Computed values

* SiH$_2$Cl$_2$ adsorbed on OH-terminated 4H-SiC(0001), with one OH on each top Si atom, not dissociated, surface concentration 1.02E14 cm-2: ωB97M-V//r²SCAN+rVV10 (remark: not checked against measurements; an idealized termination) adsorbate binding energy E$_b$ (more negative = stronger binding) -0.36 eV
* loss of one H atom from adsorbed CH$_3$C(O)O to the Ir(111) surface, leaving CH$_2$C(O)O* and H*: r²SCAN+rVV10//rev-vdW-DF2 (remark: the same calculation in rev-vdW-DF2 missed its lab check) E$_a$ from the adsorbed reactant 1.21 eV
* zinc-blende BP in No. 216, Zr substituting for B: HSE06 Zr–P nearest-neighbour bond length for charge +1 2.30 Å, displacement of Zr from the lattice site in charge state +1 0.90 Å, Zr–P nearest-neighbour bond length for charge 0 2.34 Å, displacement of Zr from the lattice site in charge state 0 0.87 Å
* H/AlN(000$\bar{1}$), reaction H* + H* → H2(g) (recombinative desorption) at two neighbouring top atoms (N-H and N-H), 0.75 ML H coverage, 1.00 nm² surface cell: rev-vdW-DF2//r²SCAN+rVV10 (remark: not checked against measurements) reaction energy including product desorption 4.73 eV
* monoclinic HfO2 in P21/c, Mg on Hf's site, charge -1, spin 1/2, about C1 symmetry, nucleus: O with 2 Hf at 1.98 to 2.06 Å and 1 Mg at 2.02 Å, 2.78 Å from the atom with the most spin: HSE06 (remark: this charge is never the stable one) ¹⁷O principal hyperfine coupling constant (smallest in magnitude) -1.15 MHz, ¹⁷O HFC principal value A$_{ii}$ (second largest in magnitude) -1.20 MHz, largest-magnitude principal value of the ¹⁷O hyperfine tensor -12.8 MHz, core-polarization contribution to the ¹⁷O isotropic hyperfine coupling constant 3.00 MHz
* one H substituting for O in amorphous In-Ga-Zn oxide (In:Ga:Zn = 4:2:3), q = 0, H–In = 1.89 and 1.91 Å, nearest O at 2.78 Å from H: r2SCAN (remark: a learned potential made the glass) Bader charge of H -0.45 e
* (42$\bar{6}$3) twin interface in WC-type MoP: PBEsol + Landauer transport (remark: the same calculation in r2SCAN missed its lab check on pure metals' clean boundaries) area-normalized resistance 2.45 fΩ m², mean electron reflection probability 61.8 %, Landauer conductance per unit area 0.2522 ×10¹⁵ S/m²
* amorphous InGaZnO4 with 6.9 OH per nm², Cl atom (bonded to Si; Cl-Si 2.15 Å) of intact adsorbed SiHCl3, coverage 0.86 per nm²: HSE06 ΔSCF on r²SCAN+rVV10 geometries (remark: not checked against measurements; one small patch, and a learned potential made the glass; the surface is metastable, as it has a lower form; at best metastable, as a reacted form is lower; a bond of the surface opens) Cl 2p3/2 CLS vs. Si-bonded Cl in gas-phase SiHCl$_3$ -3.07 eV
* orthorhombic IrSi in No. 62, hop of a host Ir atom into an adjacent Ir vacancy, jump vector (0, -0.5, -0.41) in fractional coordinates, jump length 3.04 Å: PBEsol + a wind-force scattering model (remark: the same calculation in r2SCAN missed its lab check; the crystal distorts easily, so it may depend on the cell; may depend on the cell's size; its sign is often wrong in transition metals) electron-wind coefficient K = Z*$_{wind}$ ρ for current along the jump (negative for a push along the electron flow) 201 μΩ cm
* CH$_4$/Si(100)-(2×1)-Cl (one Cl bonded to each dimer atom), not dissociated, surface concentration 0.85E14 cm-2: RPA+rSE@PBEsol//r²SCAN+rVV10 (remark: not checked against measurements) adsorbate binding energy E$_b$ (more negative = stronger binding) -0.11 eV
* gas-phase reaction [In(OMe)]2 → 2 In(OMe): a collision-limit estimate on r²SCAN-D4//PBE0-D3(BJ) (remark: not checked against measurements) upper-bound log10 k(p→∞) at 200 °C, with k in s⁻¹ 0.8, upper-bound log10 k(p→∞) at 300 °C, with k in s⁻¹ 3.7, upper-bound log10 k(p→∞) at 400 °C, with k in s⁻¹ 5.8
* amorphous In-Zn oxide (In:Zn = 1:1), O atom (bonded to 2 In and 2 Zn at 1.92 to 2.49 Å), defect-free, quenched sample 3: LAK on r²SCAN geometries (remark: such values missed their lab check; a learned potential made the glass) ¹⁷O quadrupolar coupling constant C_Q 1.33 MHz
* clean (110) surface of RuAl, C atom (bonded to 3 H and Pt, and to Ru of the surface) of intact adsorbed Pt(MeCp)Me3, surface concentration Γ = 1.00 nm⁻²: r²SCAN on r²SCAN+rVV10 geometries (remark: partly dissociated, with a bond stretched by over 18%; at best metastable, as a reacted form is lower) Bader charge on C in the ground state -0.28 e, net Bader charge of the core-ionized carbon atom, core-hole charge included -1.06 e, increase in the adsorbate's Bader electron population with the core hole (an overestimate of the charge transfer) 0.72
* loss of one N atom from adsorbed CH$_2$N to the Ru(0001) surface, leaving CH$_2$* and N*: harmonic transition-state theory on RPBE//rev-vdW-DF2 200 °C forward rate constant, log10(k/s⁻¹) -1.5, 300 °C forward rate constant, log10(k/s⁻¹) 1.2, 400 °C forward rate constant, log10(k/s⁻¹) 3.0, log10 of the reverse reaction rate per site in s⁻¹ at unit coverages and 300 °C -2.6
* clean Mo(110) surface, reaction [C5H7O2]* + MoCp2H2 → H* + [C5H7O2]MoH(C5H5)2* (MoCp2H2 = bis(cyclopentadienyl)dihydridomolybdenum) at a full inhibitor layer of acetylacetone (enol) (bound by Hacac → C5H7O2* + ½ H2; 3.3 per nm²), 1.54 nm² supercell: optB88-vdW//r²SCAN+rVV10 (remark: not checked against measurements; from a constrained structure, not a true saddle; its electronic state is in doubt) apparent activation energy relative to the separated reactants 5.83 eV, barrier height measured from the adsorbed state 6.57 eV
* amorphous Al$_2$O$_3$ layer between (110)-oriented molybdenum electrodes with an additional 6.2 oxygen atoms per square nanometre, Al atom (bonded to 4 O at 1.72 to 1.83 Å; 5.0 Å into the amorphous Al2O3 from the electrode's outer plane) in a stack: r2SCAN (remark: one small model of the interface; the stack has a lower, rebuilt form) Bader charge on Al in the ground state 2.58 e, electron accumulation on the atom upon its core ionization, counted over bands within approx. 1 eV of the Fermi level 0.03
* ferroelectric orthorhombic ZrO$_2$, As interstitial: DD-RSH-CAM (remark: a lower state may be missing; this method missed its lab check) (+3/+1) transition level above the valence band 3.95 eV, (+3/+1) transition level below the conduction band 2.52 eV
* gas-phase ion-pair formation e⁻ + NiCp(OH) → NiCp⁺ + OH⁻ + e⁻: B2GP-PLYP-D3(BJ)//ωB97X-D3(BJ) (remark: not checked against measurements) reaction threshold energy from thermochemistry at 0 K 9.14 eV
* gaseous NiH, name: nickel monohydride: ωB97X-D3(BJ) Ni Hirshfeld charge 0.12 e, H Hirshfeld charge -0.12 e, Hirshfeld spin on Ni 1.01, Hirshfeld spin on H -0.01
* α-Al$_2$O$_3$, complex of a vacancy on the Al sublattice and Si substituting for Al, charge +1, spin 3/2, about C3 symmetry, nucleus: O with 3 Al at 1.87 to 1.94 Å, with the most spin, mean of 3 alike: r²SCAN on HSE06 geometries (remark: the ground state is unsure; in a test radical the isotropic part was over 25% off the all-electron value) ¹⁷O A$_{iso}$ -30.4 MHz, axial component of the ¹⁷O hyperfine tensor, (A∥ − A$_{iso}$)/2 -37.8 MHz
* polar orthorhombic (Pca21) HfO2 with Mg on 6.25% of the cation sites and compensating vacancies on 3.12% of the O sites, (001) film at 0% biaxial strain, one quasi-random Hf30Mg2O62 cell: r²SCAN+rVV10 (remark: not checked against measurements) lattice parameter a 5.204 Å, lattice constant b 5.024 Å, cell length c 5.059 Å
* gaseous MoOCl(NMe2)⁺, doublet, cation of: chloro(dimethylamido)oxomolybdenum: ωB97X-D3(BJ) Hirshfeld spin on Cl 0.03, dimethylamido ligand spin population from Hirshfeld analysis -0.06
* fluorine interstitial (F_i) in amorphous In-Zn oxide with In:Zn = 5:1, at a site where it rests at charge -1 as a fluoride ion, with F bonded to In at 2.29 Å, Zn at 2.30 Å, In at 2.35 Å, In at 2.65 Å, Fermi level at the conduction band minimum, against ½F2: DD-PBE0 (remark: a learned potential made the glass; not checked against measurements; one site in one model) formation energy at charge -1 -3.26 eV
* the gas-phase dissociative ionization e⁻ + NEt3 → CH3CHN(CH2CH3)2 + H⁺ + 2 e⁻, parent molecule: triethylamine: PBE0-D3(BJ)//ωB97X-D3(BJ) reaction threshold energy from thermochemistry at 0 K 17.25 eV
* AbA/BcB/CaC-stacked 3-layer MoS$_2$, anion positions in capital letters, lowest atomic plane first: optB86b-vdW (remark: not checked against measurements) valence-band maximum (VBM) vs. vacuum above the slab -5.618 eV, E$_{CBM}$ w.r.t. the vacuum above the top surface -4.520 eV
* a-InZnO (In:Zn = 1:2), O atom (bonded to 3 In and 1 Zn; 2.68 Å from the defect) at an O vacancy (charge +2; the missing O was bonded to 4 In; nearest metals In at 2.1 Å, In at 2.2 Å, In at 2.4 Å, In at 2.8 Å and Zn at 3.0 Å): HSE06 on r²SCAN geometries (remark: such values missed their lab check; a learned potential made the glass; includes a lasting rearrangement of the glass; the sign means little, as η is near 1) ¹⁷O quadrupolar coupling constant C_Q -3.21 MHz
* the reaction TiBr4(g) + 9/2 SiH2Cl2(g) → TiSi(s) + 3 SiHCl3(g) + 1/2 SiBr2(g) + 3/2 H2(g) + 3 HBr(g): ωB97M-V with measured sublimation enthalpies and rev-vdW-DF2's formation energy of the solid (remark: this method missed its lab check) heat of reaction at 298 K (ΔH) 1.72 eV
* zinc-blende InP, In self-interstitial, charge +2, spin 1/2, about Td symmetry, nucleus: P with 5 In at 2.62 to 2.69 Å, 2.62 Å from the atom with the most spin, mean of 4 alike: r²SCAN on HSE06 geometries local spin population from Voronoi analysis 0.052 electrons
* gaseous MnI(CO)5, name: pentacarbonyliodomanganese: PBE0-D3(BJ)//ωB97X-D3(BJ) (remark: not checked against measurements) electron affinity E(optimized neutral) − E(optimized anion) 1.76 eV
* (101) surface of α-cristobalite SiO$_2$ with a single-silanol density of 4.9 nm⁻², O atom (in C4H11OSi; bonded to C and Si; accepting 2 H bonds from O) of the adsorbed product of the step O-H* + SiMe3(OEt) → O-SiMe2(OEt)* + CH4, surface concentration Γ = 0.61 nm⁻²: r²SCAN ΔSCF on r²SCAN+rVV10 geometries (remark: its lab check passed, but had no case like this; the product may have lower forms) O 1s BE (vs. E$_{vac}$ of the adsorbate-free surface, one-point calibration to experiment) 538.32 eV, O 1s CLS relative to the substrate component 0.35 eV, O 1s CLS in the initial-state approximation, relative to the substrate peak 0.58 eV, core-hole screening contribution to the O 1s BE shift relative to the substrate signal -0.23 eV
* aqueous [B(OH)3-OH]⁻, before any attack on the bond shown by the dash: B3LYP-D4/C-PCM d(B–O) for the bond to the leaving group 1.480 Å
* an N vacancy near the interface of Si4O5N2 on Si(001), 3.7 Å into the amorphous Si4O5N2 from interface 2, at a site bonded to 3 Si: r2SCAN (remark: one site in one model; a metastable level in HSE06; the same calculation in HSE06 missed its lab check) (0/-1) charge transition level above the Si VBM 0.65 eV